Relaxed structures from a DFT study of Ti on Si's site next to interstitial O in SiC (P63mc)

They can include metastable forms and reference structures, such as a clean host or a free molecule. Learned potentials proposed many of the starting structures, and made any amorphous part.

A periodic cell (C200OSi199Ti, charge -2), relaxed in HSE06:
401
Lattice="15.3642 0 0 -7.6821 13.3058 0 0 0 20.1129" pbc="T T T"
Si 3.071 0.001 0.008
Si 6.146 0.003 0
Si 9.218 0.002 0.003
Si 12.292 0.003 0.003
Si 7.682 2.664 -0.002
Si -0.002 5.32 0.003
Si 3.071 5.32 0.005
Si 6.146 5.323 -0.001
Si 9.217 5.323 -0.001
Si -1.538 7.983 0.003
Si 1.535 7.983 0.005
Si 4.609 7.984 0.004
Si 7.682 7.983 -0.001
Si 10.753 7.982 -0.002
Si -3.075 10.643 0
Si -0.002 10.646 0.005
Si 3.073 10.646 0.005
Si 6.147 10.647 0.005
C 4.629 2.674 1.846
C 13.806 2.674 1.847
C 9.217 10.621 1.847
C 3.072 0.001 1.897
C 6.152 0.004 1.877
C 9.22 0.002 1.885
C 12.29 0.003 1.883
C 15.351 0.006 1.854
C 1.525 2.67 1.854
C 7.684 2.664 1.881
C 10.75 2.664 1.881
C -0.003 5.322 1.883
C 3.071 5.32 1.887
C 6.148 5.325 1.881
C 9.217 5.323 1.883
C 12.286 5.325 1.881
C -1.537 7.982 1.884
C 1.536 7.983 1.887
C 4.609 7.984 1.887
C 7.681 7.98 1.881
C 10.754 7.981 1.881
C -3.073 10.638 1.877
C -0.001 10.645 1.888
C 3.073 10.646 1.887
C 6.147 10.647 1.887
Si -0.025 1.788 2.485
Si 3.082 1.815 2.478
Si 6.144 1.777 2.511
Si 9.218 1.776 2.515
Si 12.289 1.778 2.512
Si -1.541 4.435 2.512
Si 1.531 4.428 2.535
Si 4.612 4.437 2.515
Si 7.681 4.436 2.515
Si 10.754 4.436 2.515
Si -3.075 7.096 2.515
Si -0.001 7.092 2.519
Si 3.072 7.093 2.52
Si 6.146 7.096 2.516
Si 9.217 7.097 2.515
Si -4.612 9.757 2.511
Si -1.538 9.755 2.521
Si 1.537 9.757 2.519
Si 4.612 9.76 2.52
Si 7.682 9.755 2.515
Si -6.177 12.391 2.478
Si -3.057 12.409 2.522
Si 0.002 12.422 2.521
Si 3.077 12.422 2.519
Si 6.15 12.427 2.535
C -0.096 1.83 4.317
C 3.132 1.957 4.291
C -6.274 12.276 4.291
C 6.16 1.776 4.403
C 9.219 1.776 4.406
C 12.27 1.779 4.403
C 1.526 4.436 4.415
C 7.685 4.438 4.407
C 10.752 4.437 4.406
C -1.551 4.451 4.403
C 4.63 4.466 4.406
C -3.075 7.096 4.406
C 0.001 7.093 4.408
C 3.074 7.097 4.408
C 6.146 7.097 4.406
C 9.218 7.093 4.407
C -4.604 9.744 4.403
C -1.524 9.732 4.409
C 7.666 9.724 4.406
C 1.54 9.756 4.408
C 4.61 9.757 4.408
C -2.948 12.347 4.369
C 0.029 12.42 4.409
C 3.077 12.42 4.408
C 6.14 12.428 4.415
Ti 3.019 0.031 4.979
Si 9.231 0 5.029
Si 12.302 0 5.028
Si 4.629 2.69 5.016
Si 7.685 2.661 5.027
Si 10.751 2.661 5.028
Si 13.809 2.672 5.013
Si -3.075 5.326 5.028
Si 0.005 5.313 5.028
Si 3.062 5.311 5.027
Si 6.15 5.333 5.03
Si 9.219 5.322 5.028
Si -4.607 7.981 5.027
Si -1.53 7.973 5.029
Si 1.537 7.98 5.027
Si 4.608 7.984 5.027
Si 7.676 7.974 5.03
Si -3.057 10.633 5.027
Si 0.003 10.643 5.027
Si 3.077 10.646 5.027
Si 9.203 10.613 5.016
Si 6.15 10.66 5.027
Si -1.519 13.298 5.027
Si 0.058 0.049 5.069
Si 1.523 2.587 5.069
O 1.506 0.905 5.693
C 6.169 0.001 6.918
C 9.221 0.001 6.917
C 12.269 0.003 6.919
C -1.537 2.661 6.916
C 4.611 2.664 6.917
C 7.685 2.663 6.916
C 10.752 2.663 6.917
C -0.014 5.34 6.919
C 3.085 5.341 6.917
C 6.15 5.325 6.918
C 9.219 5.322 6.916
C 12.288 5.324 6.917
C -1.537 7.981 6.917
C 1.536 7.984 6.916
C 4.61 7.983 6.915
C 7.682 7.978 6.918
C 10.755 7.98 6.916
C -3.062 10.624 6.918
C 0.002 10.644 6.916
C 3.072 10.644 6.916
C 6.136 10.625 6.917
C 9.217 10.642 6.917
C 1.538 2.782 7.007
C 7.578 13.244 7.007
C -4.526 13.258 7.079
Si 1.534 0.888 7.461
Si 7.688 0.886 7.542
Si 10.751 0.887 7.542
Si 6.142 3.547 7.541
Si 9.219 3.549 7.542
Si 12.297 3.545 7.54
Si -1.538 6.213 7.542
Si 1.536 6.206 7.54
Si 4.611 6.215 7.54
Si 7.683 6.209 7.545
Si 10.755 6.209 7.542
Si -3.069 8.866 7.542
Si 0 8.87 7.54
Si 3.073 8.87 7.539
Si 6.142 8.866 7.54
Si 9.218 8.874 7.541
Si -1.538 11.532 7.541
Si 1.537 11.532 7.54
Si 4.612 11.534 7.54
Si 4.632 0.88 7.569
Si 13.806 0.878 7.563
Si -0.003 3.572 7.563
Si 3.077 3.574 7.564
Si -4.592 11.516 7.569
Si 7.662 11.516 7.564
C 1.531 0.89 9.437
C 7.687 0.888 9.439
C 10.752 0.888 9.439
C 9.219 3.549 9.437
C 6.151 3.552 9.439
C 12.287 3.551 9.438
C -1.538 6.211 9.439
C 1.536 6.208 9.438
C 4.611 6.212 9.438
C 7.683 6.209 9.439
C 10.754 6.209 9.437
C -3.071 8.866 9.439
C 0 8.87 9.436
C 3.073 8.871 9.435
C 6.144 8.868 9.438
C 9.218 8.864 9.439
C -1.538 11.532 9.44
C 1.536 11.532 9.436
C 4.61 11.532 9.438
C 4.63 0.9 9.466
C 13.814 0.896 9.458
C -0.014 3.556 9.458
C 3.087 3.555 9.459
C -4.61 11.508 9.466
C 7.684 11.516 9.459
Si 0.008 0.006 10.044
Si 3.064 0.005 10.034
Si 1.535 2.651 10.044
Si 6.148 0.003 10.063
Si 9.219 0.001 10.055
Si 12.291 0.003 10.06
Si 4.616 2.666 10.069
Si 7.683 2.662 10.054
Si 10.755 2.662 10.054
Si 13.823 2.664 10.065
Si -3.073 5.322 10.054
Si -0.002 5.321 10.06
Si 3.075 5.321 10.06
Si 6.146 5.323 10.054
Si 9.219 5.322 10.055
Si -4.61 7.983 10.054
Si -1.537 7.982 10.055
Si 1.536 7.982 10.053
Si 4.61 7.983 10.054
Si 7.682 7.983 10.054
Si -3.074 10.641 10.063
Si -0.002 10.646 10.054
Si 3.074 10.646 10.053
Si 6.148 10.643 10.06
Si 9.218 10.637 10.069
C 3.075 -0.001 11.94
C 1.536 2.665 11.944
C 7.682 2.661 11.944
C 10.754 2.661 11.943
C -3.073 5.323 11.943
C 0 5.327 11.949
C 3.073 5.327 11.949
C 6.145 5.323 11.944
C 9.218 5.322 11.943
C -4.609 7.983 11.944
C -1.535 7.984 11.945
C 1.536 7.985 11.943
C 4.608 7.984 11.944
C 7.681 7.984 11.944
C 0.001 10.644 11.944
C 3.072 10.644 11.943
C 6.142 10.642 11.949
C 1.536 13.304 11.945
C 4.605 13.304 11.949
C 7.679 13.304 11.944
C 4.612 2.665 11.956
C 13.824 2.663 11.953
C -3.069 10.642 11.951
C 9.217 10.64 11.956
C -1.532 13.304 11.951
Si 0.002 1.773 12.567
Si 3.07 1.772 12.566
Si 6.145 1.773 12.573
Si 9.218 1.773 12.569
Si 12.291 1.773 12.572
Si -1.536 4.436 12.572
Si 1.536 4.434 12.57
Si 4.608 4.437 12.574
Si 7.681 4.435 12.569
Si 10.755 4.435 12.569
Si -3.072 7.097 12.569
Si 0 7.098 12.572
Si 3.072 7.098 12.572
Si 6.144 7.097 12.569
Si 9.218 7.097 12.569
Si -4.609 9.758 12.573
Si -1.535 9.758 12.573
Si 1.536 9.758 12.57
Si 4.608 9.758 12.572
Si 7.68 9.758 12.574
Si -6.145 12.422 12.566
Si -3.075 12.42 12.569
Si 0.001 12.418 12.573
Si 3.072 12.418 12.572
Si 6.147 12.42 12.57
C -0.001 1.775 14.462
C 3.072 1.774 14.462
C 6.147 1.774 14.465
C 9.218 1.773 14.461
C 12.289 1.773 14.464
C -1.537 4.438 14.464
C 1.536 4.437 14.464
C 4.608 4.438 14.466
C 7.681 4.436 14.462
C 10.754 4.436 14.462
C -3.072 7.098 14.461
C 0 7.099 14.464
C 3.072 7.099 14.465
C 6.144 7.098 14.462
C 9.218 7.097 14.462
C -4.608 9.757 14.465
C -1.535 9.758 14.466
C 1.536 9.758 14.464
C 4.607 9.757 14.465
C 7.68 9.757 14.466
C -6.146 12.419 14.462
C -3.073 12.419 14.464
C 0.001 12.417 14.466
C 3.071 12.417 14.464
C 6.144 12.418 14.464
Si 0 0.001 15.081
Si 3.072 0 15.081
Si 6.145 -0.001 15.084
Si 9.218 -0.001 15.085
Si 12.29 -0.001 15.083
Si -1.537 2.661 15.08
Si 1.536 2.661 15.081
Si 4.608 2.661 15.082
Si 7.682 2.661 15.082
Si 10.753 2.66 15.082
Si -3.073 5.324 15.082
Si 0 5.324 15.083
Si 3.071 5.324 15.084
Si 6.144 5.324 15.083
Si 9.218 5.323 15.082
Si -4.609 7.984 15.082
Si -1.536 7.984 15.085
Si 1.536 7.985 15.086
Si 4.608 7.984 15.085
Si 7.68 7.984 15.083
Si -6.146 10.646 15.082
Si -3.073 10.645 15.084
Si 0 10.644 15.087
Si 3.072 10.645 15.086
Si 6.143 10.645 15.084
C -0.001 0.001 16.965
C 3.072 0 16.966
C 6.146 0 16.969
C 9.218 0 16.97
C 12.288 -0.001 16.967
C 1.535 2.662 16.965
C 4.609 2.662 16.967
C 7.683 2.661 16.965
C 10.752 2.661 16.965
C 13.825 2.663 16.963
C -3.074 5.325 16.965
C -0.001 5.325 16.967
C 3.072 5.325 16.968
C 6.145 5.325 16.966
C 9.217 5.323 16.967
C -4.609 7.983 16.965
C -1.537 7.984 16.97
C 1.536 7.985 16.972
C 4.608 7.984 16.971
C 7.68 7.983 16.966
C -6.146 10.644 16.967
C -3.073 10.645 16.969
C 0 10.645 16.972
C 3.072 10.645 16.972
C 6.143 10.644 16.968
Si 1.536 0.887 17.597
Si 4.607 0.886 17.598
Si 7.682 0.888 17.599
Si 10.754 0.888 17.599
Si 13.825 0.888 17.593
Si 3.072 3.55 17.595
Si 9.217 3.549 17.597
Si -0.002 3.55 17.593
Si 6.147 3.55 17.593
Si 12.287 3.551 17.592
Si -1.537 6.21 17.599
Si 1.535 6.21 17.602
Si 4.608 6.21 17.601
Si 7.681 6.21 17.598
Si 10.754 6.21 17.597
Si -3.074 8.87 17.599
Si -0.001 8.871 17.603
Si 3.072 8.871 17.603
Si 6.145 8.872 17.601
Si 9.218 8.868 17.593
Si -4.61 11.533 17.598
Si -1.537 11.532 17.601
Si 1.536 11.532 17.603
Si 4.609 11.533 17.602
Si 7.68 11.532 17.596
C 1.535 0.888 19.483
C 4.609 0.887 19.485
C 7.683 0.889 19.487
C 10.754 0.889 19.488
C 13.821 0.891 19.476
C 9.217 3.55 19.486
C -0.006 3.552 19.476
C 3.073 3.551 19.48
C 6.152 3.553 19.476
C 12.282 3.554 19.475
C -1.538 6.21 19.488
C 1.535 6.21 19.491
C 4.608 6.21 19.491
C 7.682 6.21 19.486
C 10.753 6.21 19.486
C -3.074 8.869 19.487
C -0.001 8.871 19.493
C 3.072 8.871 19.493
C 6.145 8.871 19.491
C 9.217 8.862 19.476
C -4.61 11.532 19.486
C -1.537 11.532 19.49
C 1.536 11.532 19.493
C 4.608 11.533 19.491
C 7.68 11.53 19.48
Si 15.357 0.003 20.103
Si 1.53 2.666 20.103
Si 4.617 2.668 20.096
Si 10.753 2.664 20.111
Si 13.817 2.668 20.096
Si 12.288 5.323 20.111
Si 9.217 10.635 20.096

A periodic cell (C200OSi199Ti, charge +1, net moment 1 μB), relaxed in DD-r2SCAN (15.1% exact exchange):
401
Lattice="15.3472 0 0 -7.6736 13.2911 0 0 0 20.0951" pbc="T T T"
Si 3.07 0.001 0.02
C 6.16 0.008 1.865
C 9.216 0.004 1.876
C 12.276 0.002 1.878
C 15.337 0.002 1.878
C -1.535 2.66 1.882
C 1.524 2.669 1.868
C 4.621 2.674 1.865
C 7.681 2.663 1.879
C 10.746 2.661 1.881
C -3.068 5.318 1.882
C -0.002 5.319 1.88
C 3.069 5.318 1.882
C 6.146 5.322 1.876
C 9.212 5.319 1.881
C -4.603 7.975 1.882
C -1.534 7.972 1.88
C 1.534 7.975 1.882
C 4.603 7.975 1.881
C 7.674 7.973 1.878
C -3.066 10.619 1.868
C 0.001 10.633 1.882
C 3.068 10.633 1.881
C 6.136 10.632 1.882
C 9.204 10.624 1.878
C 3.074 0.003 1.962
Si -0.003 1.774 2.507
Si 3.075 1.837 2.479
Si 6.149 1.779 2.499
Si 9.215 1.775 2.507
Si 12.278 1.773 2.509
Si -1.535 4.432 2.51
Si 1.53 4.44 2.508
Si 4.613 4.447 2.503
Si 7.679 4.436 2.507
Si 10.745 4.432 2.51
Si -3.069 7.088 2.51
Si -0.001 7.089 2.509
Si 3.068 7.091 2.509
Si 6.139 7.092 2.505
Si 9.209 7.089 2.509
Si -4.605 9.744 2.507
Si -1.529 9.739 2.508
Si 1.535 9.746 2.509
Si 4.6 9.745 2.509
Si 7.665 9.738 2.509
Si -6.182 12.381 2.505
Si -3.011 12.378 2.479
Si 0.018 12.405 2.503
Si 3.072 12.405 2.505
Si 6.127 12.403 2.509
C 3.084 1.95 4.336
C -2.909 12.33 4.336
C -0.002 1.769 4.402
C 6.153 1.781 4.397
C 9.218 1.775 4.401
C 12.278 1.772 4.402
C -1.536 4.431 4.402
C 7.681 4.438 4.401
C 10.746 4.433 4.402
C 1.523 4.451 4.402
C 4.624 4.47 4.393
C -3.07 7.088 4.402
C -0.001 7.089 4.4
C 3.066 7.091 4.4
C 6.136 7.095 4.395
C 9.208 7.09 4.402
C -4.608 9.748 4.402
C -1.524 9.727 4.402
C 1.534 9.744 4.4
C 4.595 9.742 4.399
C 7.652 9.723 4.398
C -6.26 12.335 4.386
C 0.043 12.404 4.393
C 3.073 12.401 4.395
C 6.107 12.399 4.398
Ti 3.114 0.026 4.758
Si 6.209 0.006 5.009
Si 9.234 0.003 5.019
Si 12.263 -0.001 5.022
Si 1.519 2.684 5.015
Si 4.643 2.717 5.009
Si 7.693 2.67 5.021
Si 10.749 2.663 5.023
Si 13.808 2.66 5.023
Si -3.069 5.317 5.023
Si -0.007 5.325 5.022
Si 3.07 5.324 5.019
Si 6.153 5.338 5.019
Si 9.215 5.321 5.023
Si -1.531 7.965 5.022
Si 1.533 7.974 5.021
Si 4.599 7.974 5.02
Si 7.665 7.964 5.022
Si 10.742 7.971 5.023
Si -3.055 10.608 5.015
Si 0.006 10.63 5.019
Si 3.066 10.63 5.02
Si 6.124 10.625 5.02
Si 9.177 10.595 5.026
Si 7.624 13.284 5.026
O 3.75 0.393 6.544
C 6.259 0.017 6.905
C 9.245 0 6.904
C 1.544 2.641 6.906
C 7.702 2.675 6.91
C 10.754 2.662 6.909
C 13.811 2.657 6.91
C 4.678 2.755 6.905
C -3.066 5.319 6.908
C -0.001 5.317 6.907
C 3.068 5.31 6.906
C 6.156 5.349 6.904
C 9.217 5.325 6.909
C -1.536 7.975 6.907
C 1.53 7.972 6.906
C 4.593 7.969 6.905
C 7.655 7.956 6.907
C 10.74 7.975 6.91
C -0.007 10.636 6.906
C 3.059 10.627 6.905
C 6.112 10.618 6.906
C 9.137 10.553 6.913
C -3.081 10.65 6.906
C 4.578 13.286 6.907
C 7.568 13.27 6.913
C -5.02 13.052 7.047
Si 7.76 0.902 7.542
Si 10.75 0.89 7.542
Si 13.752 0.884 7.544
Si 3.084 3.544 7.545
Si -0.005 3.552 7.539
Si 6.195 3.612 7.542
Si 9.23 3.558 7.539
Si 12.281 3.551 7.539
Si -1.535 6.203 7.54
Si 1.534 6.202 7.536
Si 4.604 6.204 7.537
Si 7.68 6.208 7.542
Si 10.75 6.204 7.539
Si 6.125 8.849 7.538
Si 9.176 8.811 7.544
Si -3.066 8.854 7.539
Si -0.001 8.861 7.536
Si 3.063 8.857 7.536
Si -1.528 11.532 7.545
Si 1.535 11.519 7.537
Si 4.586 11.514 7.538
Si 7.629 11.494 7.547
Si 1.333 0.912 7.589
Si 4.909 1.063 7.559
Si -4.683 11.332 7.589
C 4.608 0.889 9.38
C 7.684 0.892 9.43
C 10.742 0.889 9.431
C 13.796 0.886 9.433
C -0.003 3.545 9.427
C 3.067 3.54 9.429
C 9.215 3.549 9.429
C 12.279 3.547 9.428
C 6.149 3.552 9.43
C -1.535 6.203 9.428
C 1.534 6.201 9.426
C 4.603 6.2 9.427
C 7.675 6.201 9.431
C 10.745 6.203 9.428
C 9.199 8.848 9.433
C -3.071 8.859 9.427
C -0.002 8.861 9.426
C 3.066 8.859 9.426
C 6.133 8.856 9.428
C -1.54 11.52 9.429
C 1.531 11.521 9.427
C 4.597 11.518 9.428
C 7.662 11.513 9.435
C 1.498 0.892 9.453
C -4.618 11.485 9.453
Si 4.606 2.673 10.049
Si 3.068 5.319 10.05
Si 1.533 7.974 10.049
Si 0.001 10.631 10.05
Si -4.618 13.284 10.017
Si -1.522 13.287 10.049
Si 9.213 0 10.056
Si 1.525 2.669 10.063
Si 7.684 2.665 10.055
Si 10.746 2.661 10.053
Si 13.807 2.659 10.053
Si -3.069 5.317 10.052
Si -0.002 5.319 10.051
Si 6.141 5.322 10.056
Si 9.211 5.319 10.053
Si -1.534 7.973 10.051
Si 4.599 7.972 10.05
Si 7.665 7.968 10.057
Si 10.741 7.97 10.053
Si -3.066 10.621 10.063
Si 3.064 10.63 10.05
Si 6.126 10.626 10.055
Si 9.185 10.613 10.069
Si 4.594 13.288 10.057
Si 7.644 13.282 10.069
C 3.071 0.001 11.907
C 6.137 0.003 11.926
C 9.208 0 11.935
C -1.536 2.658 11.934
C 1.532 2.66 11.938
C 4.605 2.656 11.926
C 7.676 2.66 11.934
C 10.744 2.659 11.934
C -3.07 5.317 11.933
C -0.001 5.316 11.933
C 3.068 5.315 11.932
C 6.138 5.317 11.935
C 9.209 5.318 11.934
C -4.606 7.975 11.934
C -1.536 7.975 11.933
C 1.532 7.974 11.931
C 4.6 7.973 11.933
C 7.669 7.973 11.938
C -3.07 10.631 11.938
C -0.003 10.633 11.932
C 3.065 10.632 11.933
C 6.133 10.63 11.936
C 9.201 10.628 11.942
C 4.6 13.289 11.938
C 7.665 13.288 11.942
Si -0.004 1.772 12.566
Si 3.069 1.771 12.556
Si 6.141 1.774 12.56
Si 9.21 1.773 12.564
Si 12.276 1.771 12.564
Si -1.536 4.431 12.563
Si 1.533 4.433 12.565
Si 4.603 4.431 12.561
Si 7.674 4.433 12.564
Si 10.743 4.431 12.563
Si -3.07 7.088 12.563
Si -0.002 7.088 12.562
Si 3.067 7.088 12.562
Si 6.135 7.089 12.565
Si 9.206 7.089 12.564
Si -4.607 9.744 12.566
Si -1.534 9.745 12.565
Si 1.532 9.746 12.562
Si 4.599 9.744 12.564
Si 7.666 9.744 12.57
Si -6.141 12.405 12.558
Si -3.071 12.406 12.556
Si 0 12.405 12.561
Si 3.067 12.402 12.565
Si 6.131 12.401 12.57
C 3.069 1.77 14.446
C 6.139 1.773 14.448
C 4.603 4.429 14.449
C -0.001 7.089 14.45
C -6.137 12.407 14.447
C -3.072 12.407 14.446
C -0.003 12.406 14.449
C -0.001 1.772 14.453
C 9.209 1.772 14.45
C 12.277 1.772 14.452
C -1.535 4.43 14.451
C 1.534 4.43 14.452
C 7.673 4.432 14.45
C 10.743 4.431 14.451
C -3.07 7.089 14.451
C 3.068 7.088 14.45
C 6.137 7.089 14.452
C 9.207 7.089 14.452
C -4.606 9.747 14.453
C -1.536 9.747 14.452
C 1.533 9.747 14.45
C 4.602 9.746 14.452
C 7.671 9.747 14.456
C 3.068 12.404 14.452
C 6.137 12.404 14.456
Si 0 0 15.073
Si 3.069 0.001 15.071
Si 6.137 0.001 15.07
Si 9.208 0 15.071
Si 12.276 0 15.073
Si -1.536 2.659 15.072
Si 1.534 2.657 15.071
Si 4.604 2.657 15.07
Si 7.675 2.66 15.069
Si 10.743 2.659 15.072
Si -3.07 5.317 15.072
Si -0.001 5.317 15.071
Si 3.068 5.317 15.071
Si 6.138 5.317 15.071
Si 9.208 5.317 15.072
Si -4.605 7.974 15.072
Si -1.535 7.974 15.071
Si 1.533 7.974 15.071
Si 4.602 7.974 15.073
Si 7.672 7.974 15.073
Si -6.14 10.634 15.073
Si -3.071 10.634 15.071
Si -0.001 10.633 15.071
Si 3.067 10.632 15.073
Si 6.136 10.632 15.075
C 0.002 0 16.958
C 3.069 0.001 16.956
C 6.137 0.002 16.955
C 9.208 0 16.953
C 12.277 0 16.955
C -1.535 2.659 16.954
C 1.535 2.657 16.957
C 4.604 2.657 16.955
C 7.675 2.66 16.951
C 10.743 2.659 16.954
C -3.069 5.317 16.954
C 0 5.317 16.954
C 3.069 5.317 16.954
C 6.139 5.317 16.953
C 9.209 5.317 16.954
C -4.605 7.975 16.954
C -1.535 7.975 16.954
C 1.534 7.975 16.954
C 4.603 7.975 16.955
C 7.673 7.975 16.955
C -6.138 10.635 16.958
C -3.071 10.635 16.957
C 0 10.634 16.954
C 3.069 10.633 16.955
C 6.138 10.633 16.957
Si 1.537 0.885 17.587
Si 4.602 0.886 17.585
Si 7.676 0.889 17.578
Si 10.743 0.888 17.581
Si 13.812 0.887 17.581
Si -0.002 3.546 17.579
Si 3.07 3.546 17.58
Si 6.141 3.546 17.578
Si 9.21 3.546 17.581
Si 12.278 3.545 17.582
Si -1.535 6.203 17.582
Si 1.534 6.203 17.582
Si 4.604 6.203 17.582
Si 7.674 6.203 17.581
Si 10.743 6.203 17.582
Si -3.07 8.86 17.579
Si 0 8.861 17.582
Si 3.068 8.861 17.583
Si 6.138 8.86 17.583
Si 9.208 8.861 17.581
Si -4.605 11.523 17.587
Si -1.534 11.519 17.58
Si 1.535 11.52 17.582
Si 4.603 11.519 17.583
Si 7.672 11.519 17.583
C 1.538 0.885 19.485
C 4.602 0.886 19.484
C 7.679 0.891 19.465
C 10.745 0.889 19.47
C 13.812 0.888 19.471
C -0.003 3.547 19.468
C 3.07 3.546 19.47
C 6.145 3.548 19.465
C 9.211 3.547 19.471
C 12.279 3.546 19.472
C -1.535 6.203 19.471
C 1.535 6.203 19.472
C 4.605 6.203 19.472
C 7.676 6.204 19.47
C 10.744 6.203 19.472
C -3.069 8.858 19.468
C 0 8.861 19.472
C 3.069 8.861 19.472
C 6.139 8.861 19.473
C 9.209 8.86 19.471
C -4.604 11.524 19.485
C -1.533 11.52 19.47
C 1.535 11.52 19.472
C 4.603 11.52 19.473
C 7.672 11.519 19.474
Si 6.149 0.003 20.081
Si 9.212 0.003 20.088
Si 12.277 0.001 20.09
Si 15.342 0 20.089
Si -1.535 2.66 20.091
Si 1.53 2.665 20.083
Si 4.612 2.667 20.081
Si 7.678 2.662 20.088
Si 10.745 2.66 20.091
Si -3.069 5.318 20.092
Si -0.001 5.318 20.09
Si 3.07 5.319 20.091
Si 6.142 5.319 20.088
Si 9.21 5.318 20.091
Si -4.604 7.974 20.091
Si -1.534 7.974 20.09
Si 1.535 7.975 20.092
Si 4.603 7.975 20.091
Si 7.674 7.974 20.09
Si -3.066 10.627 20.083
Si 0.001 10.633 20.091
Si 3.069 10.633 20.091
Si 6.137 10.632 20.092
Si 9.205 10.629 20.089
